Computed values

A neutral ruthenium vacancy defect (8-fold site) in Al3Cu2Ir2Ru3 (space group No. 2) (30 atoms per supercell) was studied in r2SCAN+D3(BJ), where its density of states N(E) averaged over approximately EF ± 0.4 eV equals 0.806 states/eV per atom.